(101) surface of α-cristobalite SiO2 with a single-silanol density of 4.9 nm⁻², C atom (in C2H6O2Si; bonded to 3 H and O; one of 2 alike) of the adsorbed product of the step O-Si(nPr)(OMe)2* + H → O-Si(OMe)2* + C3H8 (earlier: Si(nPr)(OMe)3 binds at O-H and loses OMe as MeOH), areal coverage of 0.61 per square nanometer | PBEsol ΔSCF on r2SCAN+rVV10 geometries (remark: not checked against measurements; the product may have lower forms) | core-level C 1s binding-energy shift (relative to C bonded to 3 H and O in gaseous Si(nPr)(OMe)3): 0.08 eV
TiAl3 (I4/mmm), free-standing 0.65 nm diameter [100] nanowire, D022 structure, 8 atoms per repeat, as Al6Ti2 | r2SCAN (remark: magnetic here, unlike the bulk, perhaps spuriously) | Fermi-level DOS per atom: 0.215 states/(eV atom)
CH3NC(CH3)NCH on Ru(10-15) | optB88-vdW//rev-vdW-DF2 (remark: the same calculation in rev-vdW-DF2 missed its lab check) | formation energy relative to CH4(g), NH3(g) and H2(g): 2.96 eV
hexagonal SiC (4H, P6₃mc) containing 7.6×10²⁰ Sb atoms/cm³ in place of 1.56% of the Si atoms, neutral impurity under periodic boundary conditions, hexagonal-layer site surrounded by 4 C, site-symmetry group 3m, cell held at the undoped r2SCAN lattice, without spin-orbit coupling | TASK on r2SCAN geometries (remark: not checked against measurements; another form is close in energy, and other methods may prefer it) | EF − EC (rigid-band approximation, undoped host at the same electron concentration): 0.336 eV | Fermi-level DOS of the undoped crystal in the rigid-band approximation (RBA) at the same electron density n: 5.2e+21 per eV per cm³
O3 adsorbed on the clean GaAs(110) surface, molecular adsorption, coverage 0.74 nm⁻² | r2SCAN+rVV10 (remark: at best metastable, as a reacted form is lower in r2SCAN+rVV10; a bond of the surface opens) | shortest O_ads–Ga_surf bond distance: 1.93 Å | shortest O_ads–As_surf bond distance: 1.90 Å | largest change in O–O bond distance upon adsorption: 0.245 Å
gas-phase reaction GeF4(PMe3) → GeF4 + PMe3 | ωB97M(2)//PBE0-D3(BJ) (remark: not checked against measurements) | BDE at 298 K: 72.4 kJ mol⁻¹
H in place of one Al atom 2.5 Å below the Al/Sc-terminated Al3Sc(111) surface, H sits at the side of the vacancy, whose formation is included | rev-vdW-DF2 (remark: metastable, as the impurity lies lower away from the site) | signed vertical distance of H above the clean slab's top atoms: -2.16 Å | Δr(H) relative to the lattice site: 1.46 Å | minimum H–Al interatomic distance: 1.78 Å | minimum H–Sc interatomic distance: 2.02 Å | AIM atomic charge q_H: -0.79 e | maximal displacement magnitude among host atoms: 0.29 Å
an O vacancy holding one H in amorphous In-Zn oxide (In:Zn = 1:3), charge +1, with H bonded to Zn at 1.64 Å, In at 1.95 Å, and 2.73 Å from the nearest O | r2SCAN (remark: a learned potential made the glass; this method's wavenumbers just missed their lab check) | frequency of the highest harmonic H mode: 1687 cm-1 | QTAIM charge of H: -0.46 e